Relaxed structures from a DFT study of Al(N(CH3)2)3 adsorbed on Al/Sc-terminated Al3Sc(111) precovered with 6.9 Cl per nm²

They can include metastable forms and reference structures, such as a clean host or a free molecule. Learned potentials proposed many of the starting structures, and made any amorphous part.

A slab (Al85C6Cl14H18N3Sc28), relaxed in rev-vdW-DF2 with the first 56 atoms held:
154
Lattice="15.3199 0 0 -7.66 13.2674 0 0 0 27.5" pbc="T T F"
Sc 0 0 6
Al 7.66 0 6
Al 2.736 0.948 6
Al 10.396 0.948 6
Sc 5.471 1.895 6
Al 13.131 1.895 6
Al 0.547 2.843 6
Al 8.207 2.843 6
Al 3.283 3.791 6
Sc 10.943 3.791 6
Al -1.641 4.738 6
Al 6.019 4.738 6
Sc 1.094 5.686 6
Al 8.754 5.686 6
Al -3.83 6.634 6
Al 3.83 6.634 6
Al -1.094 7.581 6
Sc 6.566 7.581 6
Al 1.641 8.529 6
Al 9.301 8.529 6
Sc -3.283 9.477 6
Al 4.377 9.477 6
Al -0.547 10.424 6
Al 7.113 10.424 6
Al -5.471 11.372 6
Sc 2.189 11.372 6
Al -2.736 12.32 6
Al 4.924 12.32 6
Al 6.019 0.316 8.364
Al 13.678 0.316 8.364
Al 1.094 1.264 8.364
Sc 8.754 1.264 8.364
Al 3.83 2.211 8.364
Al 11.49 2.211 8.364
Sc -1.094 3.159 8.364
Al 6.566 3.159 8.364
Al 1.641 4.107 8.364
Al 9.301 4.107 8.364
Sc 4.377 5.054 8.364
Al 12.037 5.054 8.364
Al -0.547 6.002 8.364
Al 7.113 6.002 8.364
Al 2.189 6.95 8.364
Sc 9.848 6.95 8.364
Al -2.736 7.897 8.364
Al 4.924 7.897 8.364
Sc 0 8.845 8.364
Al 7.66 8.845 8.364
Al -4.924 9.793 8.364
Al 2.736 9.793 8.364
Al -2.189 10.74 8.364
Sc 5.471 10.74 8.364
Al 0.547 11.688 8.364
Al 8.207 11.688 8.364
Sc -4.377 12.636 8.364
Al 3.283 12.636 8.364
Al 4.398 0.614 10.712
Al -0.513 1.557 10.672
Al 7.132 1.585 10.717
Al 9.848 2.534 10.743
Al 4.934 3.456 10.697
Al 12.579 3.482 10.749
Sc -2.159 6.315 10.65
Al 0.552 7.255 10.74
Al 8.185 7.259 10.671
Al -4.346 8.198 10.748
Al -1.639 9.175 10.737
Al 1.12 10.147 10.677
Al -3.822 11.05 10.743
Sc 12.072 0.657 10.786
Sc 2.201 2.512 10.815
Al 0.018 4.423 10.752
Al 2.729 5.374 10.774
Al 10.407 5.384 10.787
Al 5.479 6.318 10.78
Sc 3.269 8.236 10.761
Al 6.036 9.146 10.768
Sc 8.762 10.072 10.773
Al 3.821 11.071 10.775
Sc -1.077 11.994 10.825
Al 6.591 12.024 10.77
Al -5.995 12.945 10.775
Al 1.636 12.979 10.782
Sc 7.658 4.433 10.855
Al 10.334 0.947 13.011
Al -1.676 4.738 12.993
Al -3.78 6.655 13.004
Al -1.106 7.592 12.994
Al 1.526 8.566 13.024
Al -5.448 11.383 13.045
Sc 5.463 1.908 13.137
Al 13.218 2.006 13.14
Al 8.185 2.695 13.098
Al 0.427 2.858 13.054
Al 3.378 3.844 13.094
Al 8.851 5.787 13.145
Al 3.852 6.642 13.054
Al 9.377 8.395 13.065
Al 4.402 9.508 13.078
Al -0.497 10.307 13.131
Al 7.1 10.43 13.085
Al 4.94 12.314 13.098
Al -2.83 12.416 13.061
Sc 0.02 0.014 13.198
Al 7.617 0.049 13.247
Al 2.786 0.904 13.178
Sc 10.942 3.803 13.217
Al 5.956 4.728 13.229
Sc 1.074 5.694 13.17
Sc 6.59 7.572 13.207
Sc -3.241 9.476 13.173
Sc 2.163 11.383 13.215
Cl 1.693 3.864 14.938
Cl -0.83 6.083 14.969
Cl 2.364 7.121 14.952
Cl -5.074 9.716 14.976
Cl 12.029 2.457 15.119
Cl 9.484 4.711 15.121
Cl 6.937 9.277 15.119
Cl -1.737 10.19 15.121
Cl 3.499 10.253 15.113
Cl 6.009 12.769 15.123
Cl 1.635 0.504 15.175
Cl 6.26 5.906 15.212
Cl 0.846 12.429 15.203
Cl 5.152 2.143 15.555
H 8.756 1.824 16.597
H -3.874 12.286 16.798
H 7.73 3.242 16.945
H -2.117 12.472 17.053
H 3.769 4.877 17.312
C 8.215 2.367 17.403
H 2.995 3.303 17.64
C -3.092 12.479 17.565
Al 5.467 1.87 17.975
H 0.753 13.017 18.033
N 7.244 1.526 18.063
H 8.988 2.74 18.108
C 3.645 4.077 18.076
N 4.354 0.468 18.248
H 2.229 0.38 18.264
H -3.114 11.619 18.266
H 6.013 5.341 18.367
N 4.916 3.521 18.484
C 7.835 0.388 18.733
H 3.106 4.532 18.931
C 3.09 0.522 18.95
C 5.793 4.511 19.072
H -0.601 13.034 19.202
H 6.747 4.055 19.372
H 8.541 0.709 19.527
H 2.969 1.488 19.46
H -4.639 12.992 19.717
H 5.336 4.968 19.972

A slab (Al85C6Cl14H18N3Sc28), relaxed in rev-vdW-DF2 with the first 56 atoms held:
154
Lattice="15.3199 0 0 -7.66 13.2674 0 0 0 27.5" pbc="T T F"
Sc 0 0 6
Al 7.66 0 6
Al 2.736 0.948 6
Al 10.396 0.948 6
Sc 5.471 1.895 6
Al 13.131 1.895 6
Al 0.547 2.843 6
Al 8.207 2.843 6
Al 3.283 3.791 6
Sc 10.943 3.791 6
Al -1.641 4.738 6
Al 6.019 4.738 6
Sc 1.094 5.686 6
Al 8.754 5.686 6
Al -3.83 6.634 6
Al 3.83 6.634 6
Al -1.094 7.581 6
Sc 6.566 7.581 6
Al 1.641 8.529 6
Al 9.301 8.529 6
Sc -3.283 9.477 6
Al 4.377 9.477 6
Al -0.547 10.424 6
Al 7.113 10.424 6
Al -5.471 11.372 6
Sc 2.189 11.372 6
Al -2.736 12.32 6
Al 4.924 12.32 6
Al 6.019 0.316 8.364
Al 13.678 0.316 8.364
Al 1.094 1.264 8.364
Sc 8.754 1.264 8.364
Al 3.83 2.211 8.364
Al 11.49 2.211 8.364
Sc -1.094 3.159 8.364
Al 6.566 3.159 8.364
Al 1.641 4.107 8.364
Al 9.301 4.107 8.364
Sc 4.377 5.054 8.364
Al 12.037 5.054 8.364
Al -0.547 6.002 8.364
Al 7.113 6.002 8.364
Al 2.189 6.95 8.364
Sc 9.848 6.95 8.364
Al -2.736 7.897 8.364
Al 4.924 7.897 8.364
Sc 0 8.845 8.364
Al 7.66 8.845 8.364
Al -4.924 9.793 8.364
Al 2.736 9.793 8.364
Al -2.189 10.74 8.364
Sc 5.471 10.74 8.364
Al 0.547 11.688 8.364
Al 8.207 11.688 8.364
Sc -4.377 12.636 8.364
Al 3.283 12.636 8.364
Sc 12.038 0.657 10.735
Al -0.535 1.543 10.697
Al 7.057 1.566 10.679
Sc 2.182 2.508 10.711
Al 4.928 3.429 10.718
Al 2.689 5.35 10.74
Al 5.478 6.368 10.741
Al 0.589 7.223 10.747
Al -4.401 8.253 10.665
Al -1.644 9.16 10.704
Al 6.067 9.178 10.73
Al -3.825 11.069 10.68
Sc -1.108 12.003 10.749
Al 1.675 12.924 10.734
Al 4.338 0.596 10.765
Al 9.844 2.579 10.758
Al 12.573 3.463 10.787
Al 0.003 4.429 10.778
Sc 7.639 4.426 10.775
Al 10.411 5.366 10.761
Sc -2.212 6.338 10.786
Al 8.204 7.3 10.768
Sc 3.299 8.235 10.801
Al 1.12 10.157 10.774
Sc 8.774 10.155 10.751
Al 3.844 11.07 10.802
Al 6.61 12.013 10.785
Al -6.008 12.949 10.78
Al 7.676 0.104 12.929
Al 10.313 0.943 12.996
Al 0.458 2.735 12.97
Al 8.225 2.76 13.026
Al 3.269 3.77 13.027
Al -1.591 4.705 13.026
Al 5.91 4.683 12.985
Al 8.748 5.773 13.011
Al 3.866 6.556 13.002
Al -1.066 7.669 12.976
Al 1.563 8.508 13.039
Al 9.385 8.567 12.993
Sc -3.267 9.481 13.014
Al 5.027 12.332 12.976
Al 2.699 0.862 13.095
Sc 5.414 1.872 13.143
Al 13.202 1.889 13.123
Al 11.348 6.696 13.061
Al 4.486 9.567 13.113
Al -0.535 10.449 13.06
Al -2.808 12.247 13.123
Sc 6.576 7.579 13.229
Al 7.118 10.419 13.25
Sc 10.933 3.819 13.276
Sc 1.091 5.653 13.294
Sc 2.201 11.38 13.309
Sc 7.647 13.23 13.344
Al -5.357 11.358 13.632
Cl 6.019 0.219 14.981
Cl 5.784 3.58 15.037
Cl 4.798 6.987 15.048
Cl -2.044 8.447 14.994
Cl 12.325 2.649 15.097
Cl 9.073 3.269 15.07
Cl 2.33 4.13 15.089
Cl -0.77 5.205 15.079
Cl 11.306 5.726 15.103
Cl 7.982 6.483 15.077
Cl 1.531 7.517 15.094
Cl 3.641 10.134 15.145
Cl 0.359 10.867 15.121
Cl 2.697 13.261 15.068
H 9.447 8.987 15.743
N -5.46 11.096 15.651
Al 7.932 11.342 15.718
N 7.424 13.185 15.678
H 1.516 1.134 15.835
H 5.47 12.334 15.94
H -4.612 13.036 15.945
H -4.158 9.433 16.001
H 6.326 8.882 16.129
H 13.221 0.824 16.203
H -0.006 1.966 16.202
C -5.2 9.733 16.192
C 0.534 1.009 16.309
H -3.534 11.679 16.346
C 6.092 13.146 16.344
C -4.579 12.031 16.387
N 7.29 10.439 17.143
C 6.55 9.202 17.155
H -5.374 9.72 17.28
H 0.686 0.831 17.392
H -4.874 12.097 17.448
H 6.2 12.976 17.43
H 7.112 8.378 17.649
H 5.58 9.301 17.685
C 7.573 10.92 18.481
H 8.139 11.866 18.461
H 8.175 10.191 19.066
H 6.644 11.105 19.061

A slab (Al85C6Cl14H18N3Sc28), relaxed in rev-vdW-DF2 with the first 56 atoms held:
154
Lattice="15.3199 0 0 -7.66 13.2674 0 0 0 27.5" pbc="T T F"
Sc 0 0 6
Al 7.66 0 6
Al 2.736 0.948 6
Al 10.396 0.948 6
Sc 5.471 1.895 6
Al 13.131 1.895 6
Al 0.547 2.843 6
Al 8.207 2.843 6
Al 3.283 3.791 6
Sc 10.943 3.791 6
Al -1.641 4.738 6
Al 6.019 4.738 6
Sc 1.094 5.686 6
Al 8.754 5.686 6
Al -3.83 6.634 6
Al 3.83 6.634 6
Al -1.094 7.581 6
Sc 6.566 7.581 6
Al 1.641 8.529 6
Al 9.301 8.529 6
Sc -3.283 9.477 6
Al 4.377 9.477 6
Al -0.547 10.424 6
Al 7.113 10.424 6
Al -5.471 11.372 6
Sc 2.189 11.372 6
Al -2.736 12.32 6
Al 4.924 12.32 6
Al 6.019 0.316 8.364
Al 13.678 0.316 8.364
Al 1.094 1.264 8.364
Sc 8.754 1.264 8.364
Al 3.83 2.211 8.364
Al 11.49 2.211 8.364
Sc -1.094 3.159 8.364
Al 6.566 3.159 8.364
Al 1.641 4.107 8.364
Al 9.301 4.107 8.364
Sc 4.377 5.054 8.364
Al 12.037 5.054 8.364
Al -0.547 6.002 8.364
Al 7.113 6.002 8.364
Al 2.189 6.95 8.364
Sc 9.848 6.95 8.364
Al -2.736 7.897 8.364
Al 4.924 7.897 8.364
Sc 0 8.845 8.364
Al 7.66 8.845 8.364
Al -4.924 9.793 8.364
Al 2.736 9.793 8.364
Al -2.189 10.74 8.364
Sc 5.471 10.74 8.364
Al 0.547 11.688 8.364
Al 8.207 11.688 8.364
Sc -4.377 12.636 8.364
Al 3.283 12.636 8.364
Al -4.386 8.257 10.646
Al -0.547 1.537 10.724
Al 7.061 1.564 10.728
Al 9.879 2.573 10.692
Al 4.916 3.444 10.749
Al 0.013 4.423 10.74
Sc 7.665 4.405 10.723
Al 2.707 5.365 10.667
Sc -2.207 6.354 10.694
Al 0.584 7.237 10.718
Al -1.627 9.16 10.704
Al 6.053 9.171 10.716
Al -3.847 11.069 10.694
Sc -1.124 11.992 10.742
Al 4.328 0.608 10.779
Sc 12.025 0.674 10.779
Sc 2.161 2.523 10.802
Al 12.578 3.494 10.797
Al 10.389 5.361 10.773
Al 5.49 6.333 10.752
Al 8.216 7.284 10.773
Sc 3.309 8.204 10.835
Al 1.129 10.156 10.77
Al 3.835 11.067 10.8
Al 6.583 11.997 10.803
Al -6.051 12.942 10.756
Al 1.662 12.94 10.766
Sc 8.769 10.116 10.853
Al -1.599 4.773 12.945
Al 7.64 0.055 12.961
Al 8.222 2.745 12.978
Al 3.325 3.878 13.029
Al 6.015 4.732 12.985
Al 11.377 6.702 12.958
Al -1.066 7.6 12.957
Al 1.545 8.497 13.033
Sc -3.278 9.46 12.992
Al -0.542 10.413 13.049
Al 4.975 12.323 12.979
Al 2.628 0.803 13.116
Al 10.261 0.983 13.116
Al 8.75 5.688 13.053
Al 3.88 6.513 13.114
Al 4.476 9.562 13.116
Al -2.825 12.219 13.093
Sc 5.404 1.871 13.153
Al 13.21 1.927 13.161
Al 0.45 2.806 13.195
Sc 1.1 5.661 13.175
Sc 6.582 7.574 13.188
Al 9.397 8.492 13.182
Al 7.051 10.482 13.242
Sc 10.93 3.787 13.255
Sc 2.175 11.377 13.322
Sc 7.607 13.23 13.394
Al -5.328 11.37 13.731
Cl -2.949 5.459 14.796
Cl 6.19 0.159 14.938
Cl 6.594 3.394 14.892
Cl 3.58 2.407 14.962
Cl -2.035 8.461 14.969
Cl 12.107 2.444 15.135
Cl 9.372 4.786 15.1
Cl 4.99 6.916 15.127
Cl 1.496 7.348 15.072
Cl 8.147 8.047 15.15
Cl 3.541 10.037 15.137
Cl 0.33 10.734 15.124
Cl 0.682 4.109 15.168
Cl 2.469 13.204 15.155
N 7.237 13.104 15.687
N -5.394 11.322 15.773
Al 7.98 11.327 15.804
H 5.455 11.9 15.804
H 2.561 0.164 15.907
H 12.851 0.373 16.032
H 1.04 1.361 16.026
H -5.103 9.202 15.963
H -3.644 12.455 16.203
C 5.882 12.816 16.241
H -3.657 10.207 16.263
H 5.885 9.286 16.434
C -4.748 10.14 16.401
C -4.733 12.508 16.363
C 0.11 0.976 16.461
H -0.619 1.803 16.462
N 7.431 10.436 17.283
H 5.929 12.67 17.336
C 6.271 9.585 17.416
H 0.304 0.701 17.517
H -4.958 10.111 17.482
H -4.909 12.558 17.452
H 6.511 8.658 17.976
H 5.442 10.089 17.959
H -6.51 11.506 18.491
C 7.952 10.822 18.581
H 8.29 9.941 19.165
H 7.187 11.341 19.2

A slab (Al85C6Cl14H18N3Sc28), relaxed in rev-vdW-DF2 with the first 56 atoms held:
154
Lattice="15.3199 0 0 -7.66 13.2674 0 0 0 27.5" pbc="T T F"
Sc 0 0 6
Al 7.66 0 6
Al 2.736 0.948 6
Al 10.396 0.948 6
Sc 5.471 1.895 6
Al 13.131 1.895 6
Al 0.547 2.843 6
Al 8.207 2.843 6
Al 3.283 3.791 6
Sc 10.943 3.791 6
Al -1.641 4.738 6
Al 6.019 4.738 6
Sc 1.094 5.686 6
Al 8.754 5.686 6
Al -3.83 6.634 6
Al 3.83 6.634 6
Al -1.094 7.581 6
Sc 6.566 7.581 6
Al 1.641 8.529 6
Al 9.301 8.529 6
Sc -3.283 9.477 6
Al 4.377 9.477 6
Al -0.547 10.424 6
Al 7.113 10.424 6
Al -5.471 11.372 6
Sc 2.189 11.372 6
Al -2.736 12.32 6
Al 4.924 12.32 6
Al 6.019 0.316 8.364
Al 13.678 0.316 8.364
Al 1.094 1.264 8.364
Sc 8.754 1.264 8.364
Al 3.83 2.211 8.364
Al 11.49 2.211 8.364
Sc -1.094 3.159 8.364
Al 6.566 3.159 8.364
Al 1.641 4.107 8.364
Al 9.301 4.107 8.364
Sc 4.377 5.054 8.364
Al 12.037 5.054 8.364
Al -0.547 6.002 8.364
Al 7.113 6.002 8.364
Al 2.189 6.95 8.364
Sc 9.848 6.95 8.364
Al -2.736 7.897 8.364
Al 4.924 7.897 8.364
Sc 0 8.845 8.364
Al 7.66 8.845 8.364
Al -4.924 9.793 8.364
Al 2.736 9.793 8.364
Al -2.189 10.74 8.364
Sc 5.471 10.74 8.364
Al 0.547 11.688 8.364
Al 8.207 11.688 8.364
Sc -4.377 12.636 8.364
Al 3.283 12.636 8.364
Al -0.525 1.563 10.666
Al 7.1 1.581 10.7
Al 9.87 2.534 10.72
Al 12.577 3.486 10.749
Sc -2.162 6.319 10.657
Al 5.481 6.335 10.712
Al 8.201 7.237 10.673
Al 0.566 7.253 10.741
Al -1.639 9.177 10.747
Al 6.037 9.177 10.738
Al 1.115 10.146 10.681
Al -3.831 11.013 10.707
Al 4.396 0.641 10.782
Sc 12.083 0.652 10.778
Sc 2.167 2.53 10.758
Al 4.938 3.477 10.777
Al 0.007 4.436 10.754
Sc 7.658 4.417 10.845
Al 2.744 5.378 10.788
Al 10.396 5.385 10.798
Al -4.353 8.179 10.755
Sc 3.287 8.221 10.795
Sc 8.767 10.063 10.781
Al 3.821 11.064 10.767
Al 6.593 12.023 10.751
Al -6.016 12.95 10.763
Al 1.645 12.973 10.774
Sc -1.101 11.999 10.867
Al 10.377 0.933 12.993
Al 8.266 2.677 12.989
Al 0.424 2.873 13.037
Al 3.337 3.817 13.046
Al -1.678 4.741 12.996
Al -3.798 6.628 13.037
Al -1.106 7.587 12.993
Al 1.527 8.572 13.03
Al -5.437 11.402 13.038
Al 2.745 0.971 13.088
Al 13.218 2.013 13.131
Sc 6.604 7.616 13.058
Al 9.378 8.363 13.097
Al 4.399 9.504 13.1
Al 7.113 10.455 13.071
Al 4.953 12.299 13.089
Al -2.877 12.372 13.116
Sc 0.008 0.026 13.179
Al 7.727 0.048 13.163
Sc 5.493 1.938 13.24
Sc 10.931 3.801 13.227
Sc 1.098 5.708 13.177
Al 8.733 5.774 13.229
Al 3.953 6.627 13.174
Sc -3.253 9.464 13.17
Al -0.509 10.317 13.159
Sc 2.189 11.363 13.202
Al 5.994 4.847 13.299
Cl 1.67 3.856 14.943
Cl -0.814 6.085 14.957
Cl 2.361 7.117 14.976
Cl -5.098 9.63 14.989
Cl 5.273 0.196 15.136
Cl 1.66 0.497 15.116
Cl 12.071 2.491 15.126
Cl 6.879 9.193 15.072
Cl 3.508 10.256 15.129
Cl 6.014 12.774 15.118
Cl 5.997 3.509 15.228
Cl 9.382 4.546 15.165
Cl -1.702 10.014 15.156
Cl 0.894 12.444 15.165
H -3.572 6.714 16.144
H 6.385 6.184 16.48
H 12.031 5.09 16.833
H 7.923 7.038 16.78
H 9.678 1.474 16.965
C -3.519 6.134 17.1
H 8.166 2.372 17.267
C 7.108 6.487 17.273
H 10.239 8.303 17.52
C 9.116 2.057 17.726
H -2.655 6.54 17.664
Al 9.36 4.896 17.914
N 10.575 6.224 17.856
H 6.572 7.2 17.933
H 5.808 4.237 18.033
N 7.624 5.349 18.001
H 11.779 2.251 18.076
N 9.878 3.202 18.189
C 10.316 7.566 18.345
H 8.879 1.359 18.554
C 6.596 4.616 18.715
C 11.145 2.823 18.784
H 9.376 7.598 18.915
H -4.19 7.912 19.012
H 11.708 3.714 19.102
H 7.03 3.754 19.243
H 6.093 5.256 19.468
H 10.997 2.181 19.675

A slab (Al84Cl14Sc28), relaxed in rev-vdW-DF2 with the first 56 atoms held:
126
Lattice="15.3199 0 0 -7.66 13.2674 0 0 0 27.5" pbc="T T F"
Sc 0 0 6
Al 7.66 0 6
Al 2.736 0.948 6
Al 10.396 0.948 6
Sc 5.471 1.895 6
Al 13.131 1.895 6
Al 0.547 2.843 6
Al 8.207 2.843 6
Al 3.283 3.791 6
Sc 10.943 3.791 6
Al -1.641 4.738 6
Al 6.019 4.738 6
Sc 1.094 5.686 6
Al 8.754 5.686 6
Al -3.83 6.634 6
Al 3.83 6.634 6
Al -1.094 7.581 6
Sc 6.566 7.581 6
Al 1.641 8.529 6
Al 9.301 8.529 6
Sc -3.283 9.477 6
Al 4.377 9.477 6
Al -0.547 10.424 6
Al 7.113 10.424 6
Al -5.471 11.372 6
Sc 2.189 11.372 6
Al -2.736 12.32 6
Al 4.924 12.32 6
Al 6.019 0.316 8.364
Al 13.678 0.316 8.364
Al 1.094 1.264 8.364
Sc 8.754 1.264 8.364
Al 3.83 2.211 8.364
Al 11.49 2.211 8.364
Sc -1.094 3.159 8.364
Al 6.566 3.159 8.364
Al 1.641 4.107 8.364
Al 9.301 4.107 8.364
Sc 4.377 5.054 8.364
Al 12.037 5.054 8.364
Al -0.547 6.002 8.364
Al 7.113 6.002 8.364
Al 2.189 6.95 8.364
Sc 9.848 6.95 8.364
Al -2.736 7.897 8.364
Al 4.924 7.897 8.364
Sc 0 8.845 8.364
Al 7.66 8.845 8.364
Al -4.924 9.793 8.364
Al 2.736 9.793 8.364
Al -2.189 10.74 8.364
Sc 5.471 10.74 8.364
Al 0.547 11.688 8.364
Al 8.207 11.688 8.364
Sc -4.377 12.636 8.364
Al 3.283 12.636 8.364
Sc 12.054 0.649 10.741
Al -0.537 1.568 10.676
Al 7.065 1.568 10.671
Sc 2.182 2.524 10.692
Al 4.937 3.424 10.734
Al 2.691 5.357 10.744
Al -4.411 8.245 10.687
Al -1.664 9.168 10.728
Al 6.061 9.17 10.735
Sc 8.758 10.137 10.699
Al -3.846 11.062 10.7
Al 6.57 11.986 10.708
Al -5.982 12.938 10.711
Al 1.672 12.929 10.748
Al 4.346 0.604 10.785
Al 9.852 2.563 10.773
Al 12.572 3.456 10.799
Al 0.004 4.434 10.788
Sc 7.647 4.413 10.79
Al 10.416 5.347 10.782
Sc -2.214 6.338 10.801
Al 5.481 6.361 10.752
Al 0.577 7.232 10.767
Al 8.213 7.288 10.792
Sc 3.291 8.23 10.812
Al 1.111 10.16 10.773
Al 3.849 11.065 10.815
Sc -1.119 12.008 10.768
Al 7.696 0.108 12.902
Al 10.345 0.925 12.993
Al 0.488 2.702 13.016
Al 3.291 3.781 13.007
Al -1.581 4.678 13.037
Al 5.925 4.669 13.009
Al 8.752 5.747 13.031
Al 3.879 6.559 13.031
Al -1.1 7.679 13.027
Al 5.093 12.329 13.036
Sc -7.621 13.22 12.979
Al 2.662 0.897 13.06
Al 8.229 2.735 13.073
Al 11.34 6.692 13.084
Al 1.537 8.518 13.058
Al 9.36 8.599 13.076
Sc -3.306 9.495 13.057
Al 4.501 9.564 13.116
Al -0.554 10.446 13.088
Sc 5.43 1.827 13.21
Al 13.25 1.837 13.192
Sc 6.587 7.584 13.235
Al 7.139 10.432 13.203
Al -2.83 12.25 13.205
Sc 10.967 3.776 13.33
Sc 1.092 5.66 13.295
Al -5.457 11.391 13.25
Sc 2.21 11.373 13.303
Cl -2.113 8.493 15.04
Cl 2.845 13.211 15.037
Cl 9.108 3.225 15.107
Cl 5.803 3.576 15.061
Cl 2.27 4.058 15.052
Cl -0.771 5.238 15.072
Cl 11.333 5.681 15.109
Cl 8.004 6.483 15.081
Cl 4.841 7.031 15.07
Cl 1.54 7.51 15.106
Cl 3.611 10.105 15.127
Cl 0.296 11.092 15.108
Cl 5.297 0.179 15.165
Cl 12.406 2.545 15.174
